(2×1)-reconstructed Si(100) surface with each dimer atom capped by a single Cl, etch step (*Si)2(*SiCl)Si• + PF5(g) → (*Si)2(*SiCl)SiF + PF4(g) (the dangling bond taking F from PF5), in-plane cell area of 1.18 nm²; r²SCAN+rVV10; Si-F distance at the transition state (a bond that the reaction forms): 2.00 Å; F-P distance at the transition state (a bond that the reaction breaks): 1.81 Å; lower bound on the transition state's imaginary frequency: 506 cm-1
α-quartz SiO2(10-10) with 7.6 vicinal silanols per nm², etch step (*O)2SiF2 + HF(g) → (*O)SiF3 + *OH (HF breaking the Si-O back bond, with a neighbouring group of the surface as the proton's relay; once the site has reacted with 1 HF), 1.31 nm² cell; r²SCAN+rVV10; Si-F distance at the transition state (a bond that the reaction forms): 1.81 Å; O-H distance at the transition state (a bond that the reaction forms, shorter of two): 1.01 Å; O-H distance at the transition state (a bond that the reaction forms, longer of two): 1.66 Å; F-H distance at the transition state (a bond that the reaction breaks): 1.52 Å; O-H distance at the transition state (a bond that the reaction breaks): 1.02 Å; Si-O distance at the transition state (a bond that the reaction breaks): 1.67 Å